First-principles data

PBEsol+DMFT run on HfTiCo2Pd2In2 in P4/nmm, SL with (m, n) = (2, 2) finished: largest lasting moment of a d shell in the paramagnet = 0.507 μB, largest instantaneous moment of a d shell = 1.599 μB, mass enhancement of the quasiparticles = 1.712
PBEsol+DMFT run on CoCu2 in Cmcm finished: largest lasting moment of a d shell in the paramagnet = 1.049 μB, largest instantaneous moment of a d shell = 1.629 μB, mass enhancement of the quasiparticles = 2.941
PBEsol+DMFT run on cobalt nickel nitride (Co4Ni4N) in I4/mmm, SL with (m, n) = (1, 1) finished: largest lasting moment of a d shell in the paramagnet = 0.769 μB, largest instantaneous moment of a d shell = 1.598 μB, mass enhancement of the quasiparticles = 2.437
PBEsol+DMFT run on BaNiSn in C2/m finished: largest lasting moment of a d shell in the paramagnet = 0.063 μB, largest instantaneous moment of a d shell = 0.945 μB, mass enhancement of the quasiparticles = 1.203
PBEsol+DMFT run on Ti2I5Br in Amm2 finished: largest lasting moment of a d shell in the paramagnet = 0.681 μB, largest instantaneous moment of a d shell = 1.546 μB, mass enhancement of the quasiparticles = 1.763
PBEsol+DMFT run on Fe-Pd-Ni compound Fe3Pd4Ni in I4/mmm finished: largest lasting moment of a d shell in the paramagnet = 2.819 μB, largest instantaneous moment of a d shell = 2.952 μB
PBEsol+DMFT run on CoSeS in Pmn2_1 (remark: doubtful: the result may owe much to the strain of another method's geometry) finished: largest lasting moment of a d shell in the paramagnet = 0.723 μB, mass enhancement of the quasiparticles = 2.394
PBEsol+DMFT run on W-Rh compound WRh2 in Cmcm finished: largest lasting moment of a d shell in the paramagnet = 0.046 μB, largest instantaneous moment of a d shell = 1.273 μB, mass enhancement of the quasiparticles = 1.092
PBEsol+DMFT run on zinc chromium nitride (ZnCrN2) in P6_3mc finished: largest lasting moment of a d shell in the paramagnet = 0.105 μB, largest instantaneous moment of a d shell = 1.836 μB
PBEsol+DMFT run on scandium zirconium titanium oxide (Sc4ZrTiO2) in P-3m1, SL with (m, n) = (2, 2) finished: largest lasting moment of a d shell in the paramagnet = 0.213 μB, largest instantaneous moment of a d shell = 1.689 μB, mass enhancement of the quasiparticles = 1.065
PBEsol+DMFT run on Nb-Cr-Co compound Nb2Cr3Co in R-3m finished: largest lasting moment of a d shell in the paramagnet = 0.329 μB, largest instantaneous moment of a d shell = 1.982 μB, mass enhancement of the quasiparticles = 1.324
PBEsol+DMFT run on calcium manganese oxide (CaMnO2) in P4/mmm, SL with (m, n) = (1, 1) (remark: not the ground state) finished: largest lasting moment of a d shell in the paramagnet = 4.868 μB, largest instantaneous moment of a d shell = 4.881 μB